DFT results

At the r2SCAN ΔSCF on r2SCAN+rVV10 geometries level, a surface Si atom (bonded to 2 Si, and to Cl and Nb of the adsorbate; 0.2 Å above the adsorbate-free surface's top heavy atom) beside reacted NbCl5 (split into Cl2Nb (on Si) and 3 × Cl (on Si)) on bare Si(100) in the p(2×2) buckled-dimer reconstruction (adsorbate coverage of 0.85 per nm²) (remark: its lab check passed, but had no case like this; other products may be lower) shows a Si 2p3/2 BE (vs. E_vac of the adsorbate-free surface, one-point calibration to experiment) of 104.87 eV, a XPS chemical shift of Si 2p3/2 from the substrate component of 0.62 eV, an initial-state contribution to the substrate-referenced silicon 2p3/2 binding-energy shift of 0.51 eV and a core-hole screening contribution to the Si 2p3/2 BE shift relative to the substrate signal of 0.11 eV.
According to DFT-r2SCAN, an Ge atom dissolved interstitially in amorphous SiO₂ (mean over the most stable site of each cell) (remark: not checked against measurements; a learned potential made the glass) has a transition level ε(+2/+1) measured from the VBM of 2.24 eV and a transition level ε(+1/0) measured from the VBM of 2.93 eV.
At the DFT-HSE06 level, Y-substituted wurtzite Al₀.₈₃Sc₀.₁₇N (4.17% cation-site substitution) (zero pressure, one Al₃₈Sc₈Y₂N₄₈ SQS) (remark: not checked against measurements) shows an a of 3.210 Å and a lattice constant c of 5.028 Å.
At the scalar-relativistic r2SCAN level, a two-atom system of uncharged Li and Te in free space (lowest-energy electronic solution found) shows an E(HOMO) at a distance of 1.4 Å of -5.44 eV, an E(HOMO) at a distance of 1.5 Å of -5.79 eV, an E(HOMO) at a distance of 1.6 Å of -5.59 eV, an E(HOMO) at a distance of 1.8 Å of -5.26 eV and an E(HOMO) at a distance of 2 Å of -4.88 eV.
At the LC-ωPBE-D3(BJ)/SMD//B3LYP-D4 level, the wet-etch step in which aqueous OH⁻ cleaves Si(OH)F₂-F at the Si-F bond (3 extra explicit H2O, [etchant] = 1 M, associative pathway) (remark: this method missed its lab check) shows a G_rel of the reactant complex (RC) at 25 °C, with the infinitely separated reactants set to zero of -44.1 kJ mol⁻¹, a free energy of activation from the separated reactants to the first transition state at 25 °C (Si–O bond formation with 2 hydrogen transfers) of 2.2 kJ mol⁻¹, a relative Gibbs energy of the intermediate adduct (25 °C, separated reactants taken as zero) of -72.1 kJ mol⁻¹, a ΔG‡(TS2) with respect to the separated reactants for Si–F bond scission at 25 °C of -35.5 kJ mol⁻¹ and a relative Gibbs energy of the post-reaction complex (25 °C, separated reactants as zero) of -60.7 kJ mol⁻¹.
At the ωB97X-D3(BJ) level, gaseous HfCp2Br⁻ (singlet, anion of: bromobis(cyclopentadienyl)hafnium) shows a Hirshfeld charge of the hafnium atom of 0.28 e, a charge on each cyclopentadienyl moiety by Hirshfeld partitioning of -0.46 e and a Hirshfeld charge of the bromine atom of -0.36 e.
At the scalar-relativistic r2SCAN level, a two-atom system of uncharged Tl and Pb in free space (lowest-energy electronic solution found) shows a ΔE from the lowest to the next-lowest electronic configuration found at R = 0.5 Å of 0.23 eV, a ΔE from the lowest to the next-lowest electronic configuration found at R = 0.8 Å of 0.08 eV, a ΔE from the lowest to the next-lowest electronic configuration found at R = 0.9 Å of 0.67 eV, a ΔE from the lowest to the next-lowest electronic configuration found at R = 1.3 Å of 0.22 eV, a ΔE from the lowest to the next-lowest electronic configuration found at R = 2 Å of 0.43 eV and a ΔE from the lowest to the next-lowest electronic configuration found at R = 2.2 Å of 0.14 eV.
According to B2GP-PLYP-D3(BJ)//ωB97X-D3(BJ), the gas-phase electron–FeI(CO)₃ collision process yielding the Fe(CO)₃⁺ fragment ion, a neutral I atom and 2 free electrons (remark: not checked against measurements; a ground state's spin is unsure) has a thermodynamic threshold (T = 0 K) of 9.92 eV.
According to transition-state theory on optB88-vdW//r2SCAN+rVV10, the reaction N-H* + SiPh(OMe)3 → N-SiPh(OMe)2* + MeOH (SiPh(OMe)3 = trimethoxy(phenyl)silane) on amorphous Si₃N₄ with 4.3×10¹⁴ cm⁻² NH₂ and 4.3×10¹⁴ cm⁻² NH (1.16 nm² surface unit cell, gas-phase pressure of 10 Pa) (remark: r2SCAN+rVV10 missed its lab check on sticking probabilities; its edge-sharing tetrahedra may be unusually reactive; one patch of a glass that a learned potential made; the adsorbed and transition states count from slightly different forms of the surface; the slab has a lower form) has an Arrhenius activation energy of the reaction from the adsorbed state at 250 °C of 1.26 eV and a log10(k/s⁻¹) from the adsorbed state at 250 °C of -1.3.
At the ωB97X-D3(BJ) level, the gas-phase ligand exchange Rh(CH2CHCHCH2)Cp + AlCl3 → Rh(CH2CHCHCH2)Cl + AlCpCl2 shows a length of the reacting Rh–C bond in the first reactant of 2.20 Å, a Mayer bond order of the first reactant's reacting rhodium–carbon bond of 1.89, a net charge on the Rh atom in reactant 1 by Hirshfeld partitioning of 0.34 e, a r(Al-Cl) for the reacting bond of reactant 2 of 2.07 Å, a MBO(Al–Cl) for the reacting bond in the second reactant of 1.27 and a q_Hirshfeld(Al) in reactant 2 of 0.54 e.
According to r2SCAN+rVV10//rev-vdW-DF2, *AlH(CH₃)₂Br → *AlH(CH₃)Br + *CH₃ on the Al-terminated (110) facet of Al₃Ti (remark: this method puts whole depositions too far uphill) has a reaction energy for separately adsorbed reactants and products of 0.01 eV.
According to ωB97M-V with measured sublimation enthalpies and rev-vdW-DF2's formation energy of the solid, the reaction 6 Al(CH3CH(CH2)CH3)3(g) + 1/2 [ScI3]2(g) → Al3Sc(s) + 3 Al(CH3CH(CH2)CH3)2I(g) + 12 CH3C(CH2)CH3(g) + 6 H2(g) (remark: this method missed its lab check) has a reaction enthalpy ΔH at T = 298 K of 7.72 eV.